Computed values

With r2SCAN+rVV10 on rescaled rev-vdW-DF2 geometries, we obtain for nitrogen diffusion from below toward the Cu(100) surface (θ_N = 1.7 nm⁻², IS: lowest subsurface minimum at depth ≤ 2.15 Å, FS: lowest on-surface minimum) a ZPE-uncorrected overall barrier of 0.09 eV.
Calculations on La7Ni3 (P63mc, hexagonal) (crystal structure from r2SCAN) with LAK yield an average carrier speed at the Fermi level of 2.12 ×10⁵ m/s.
With r2SCAN+rVV10, we obtain for a free-standing (001) film of 6 cation layers cut from polar orthorhombic (Pca21) ZrO2 (polar axis c, at +1.5% biaxial strain, bare, faces named by its polarization as cut) (remark: this method missed its lab check; the film left that phase as it relaxed, and what it became depends on the search) an interlayer relaxation between cation layers 1 and 2 relative to the bulk (numbered from the positive polar surface) of -11.2 %, an interlayer relaxation between cation layers 2 and 3 relative to the bulk (numbered from the positive polar surface) of 12.0 %, an interlayer relaxation between cation layers 3 and 4 relative to the bulk (numbered from the positive polar surface) of -9.5 %, an interlayer relaxation between cation layers 4 and 5 relative to the bulk (numbered from the positive polar surface) of 12.0 % and an interlayer relaxation between cation layers 5 and 6 relative to the bulk (numbered from the positive polar surface) of -11.2 %.
Calculations on the point defect P_i in B-niobium pentoxide with DD-RSH-CAM (remark: this charge state isn't settled) yield a nearest-neighbour P–O distance, charge state +5 of 1.67 Å, a nearest-neighbour P–O distance, charge state +4 of 1.66 Å, a nearest-neighbour P–O distance, charge state +2 of 1.56 Å, a nearest-neighbour P–O distance, charge state +1 of 1.56 Å and a nearest-neighbour P–O distance, charge state -1 of 1.76 Å.
Calculations on the point defect Pd_Si in alpha-quartz silica (P3221, trigonal) (total magnetization (μB): 1 for q = -1, 0 for q = -2, metastable minimum for q = -1) with DD-r2SCAN (remark: a lower state was found) yield an offset ΔQ of the potential energy curve minima for charge states -1 and -2 of 4.01 amu^½ Å and a ΔR_max between charge states -1 and -2 of 0.38 Å.
With RPBE, we obtain for the Al vacancy on Al/Sc-terminated L12 Al3Sc(100) (ideal cut, lowest-energy termination) (remark: the same calculation in r2SCAN missed its lab check on pure metals' adatoms; uses lower magnetic states in which it wasn't relaxed) an Em of 2.44 eV and a Q (E_f + Em) for the stoichiometric crystal at 300 °C of 3.45 eV.
Calculations on the reactant complex of the gas-phase oxidative addition Ru(Me-amd)2(CO) + NH3 → RuH(Me-amd)2(NH2)(CO) (singlet; Me-amd: N,N'-dimethylacetamidinate) with ωB97X-D3(BJ) yield a N-H bond length (bond that breaks during the reaction) of 1.02 Å, a N-H MBO (bond broken on reaction) of 0.96, a Ru-N bond distance (bond that forms during the reaction) of 2.15 Å, a Mayer bond order of the Ru–N bond formed in the reaction of 0.45, a Ru-H bond distance (bond that forms during the reaction) of 2.56 Å and a Mayer bond order of the Ru–H bond formed in the reaction of 0.03.
Calculations on Zn/Hf co-substituted wurtzite GaN with cation-site fractions of 8.33% Zn and 8.33% Hf ((0001) film, -2% biaxial strain, one Ga40Zn4Hf4N48 SQS) with LDA (remark: not checked against measurements) yield a kt² of 1.6 %.
With HSE06, we obtain for In-site Mg with added H close to the a-HfO2/a-In3GaZn2O8 interface (3.2 Å into the a-In3GaZn2O8 from interface 1) (remark: one site in one model; not checked against measurements) an Eb(H) referenced to H interstitial 6.3 Å inside a-In3GaZn2O8, bound > 0, EF = EV of a-In3GaZn2O8 of -0.40 eV, a H binding energy relative to interstitial H 6.3 Å into a-In3GaZn2O8, positive if bound, EF at midgap of a-In3GaZn2O8 of 0.16 eV and an Eb(H) referenced to H interstitial 6.3 Å inside a-In3GaZn2O8, bound > 0, EF = EC of a-In3GaZn2O8 of 0.16 eV.
Calculations on an O atom (neighbours Zn at 1.95 Å (which has 4 O), In at 2.06 Å (5 O), In at 2.13 Å (6 O)) in amorphous In-Zn oxide (In:Zn = 5:1) (defect-free, quenched sample 2) with HSE06 ΔSCF on r2SCAN geometries (remark: not checked against measurements; a learned potential made the glass) yield an O 1s core-level shift (CLS) from the mean O binding energy in the pristine film of -0.69 eV.
Calculations on an O atom (bonded to 1 In and 2 Ga; 3.14 Å from the defect) at an O vacancy (charge 0; the missing O was bonded to 4 Ga; nearest metals Ga at 1.8 Å, Ga at 2.1 Å, Ga at 2.3 Å, Ga at 2.3 Å and Ga at 3.2 Å) in non-crystalline In-Ga oxide of metal composition In:Ga = 1:2 with r²SCAN (remark: such values missed their lab check; a learned potential made the glass) yield a ¹⁷O quadrupole coupling constant (C_Q) of 4.22 MHz and a quadrupole asymmetry parameter η of 0.37.
Calculations on a Ga atom (bonded to 4 O; 2.57 Å from the defect) at interstitial H (charge +1; as a hydroxyl; nearest metals In at 2.5 Å, Ga at 2.6 Å, Ga at 2.7 Å, Zn at 2.7 Å and In at 3.0 Å) in glassy InGaZnO4 with HSE06 on r2SCAN geometries (remark: such values missed their lab check; a learned potential made the glass) yield a C_Q(⁷¹Ga) of -19.5 MHz.
With DD-RSH-CAM, we obtain for Br on O's site in alpha-NbO2 (I41/a) (on the 16f site with 3 Nb neighbours at a mean 2.04 Å) (remark: a lower state may be missing; this method missed its lab check on levels) a zero-phonon line energy E_ZPL for capture of a hole by the defect with charge 0 of 1.04 eV, a lattice relaxation energy for hole capture by the 0 charge state of 0.42 eV, a mean phonon energy ħω for hole capture at q = 0 of 70 meV, a lower bound on the Huang–Rhys factor S for hole capture in charge state 0 of 6.0, a classical barrier for nonradiative hole capture in charge state 0 of 0.23 eV and a peak photon energy emitted if hole capture by the 0 charge state is radiative of 0.62 eV.
With CCSD(T)//ωB97X-D3(BJ), we obtain for gaseous GaMe2(NHMe) (name: dimethyl(methylamido)gallium) a vertical ionization potential of 8.55 eV.
Calculations on the point defect Ti_B in cubic boron arsenide (charge +1, atom: B with 4 As at 2.07 to 2.11 Å and 1 Ti at 2.70 Å, 2.7 Å from the defect) with r2SCAN ΔSCF (remark: such values missed their lab check, which had only other elements) yield a B 1s XPS chemical shift relative to the defect-free host of 0.59 eV, an initial-state B 1s binding-energy shift with respect to the pristine crystal of 0.67 eV and a final-state contribution to the B 1s core-level shift relative to the perfect crystal of -0.08 eV.
Calculations on an O vacancy near the interface in Hf0.5Zr0.5O2/SiO2/Si(001) (4.6 Å into the amorphous Hf0.5Zr0.5O2 from interface 2, the first interface of SiO2 with Hf0.5Zr0.5O2, total charge +1, reaction: H in the O vacancy → the vacancy + H on a nearby anion) with r2SCAN + harmonic transition-state theory (remark: one path at one site in one model; an end point may not be fully relaxed; the reactants have a lower arrangement; only H's modes are counted; no tunnelling; not checked against measurements) yield a forward H/D kinetic isotope effect at 125 °C of 1.7 and a forward H/D kinetic isotope effect at 400 °C of 1.5.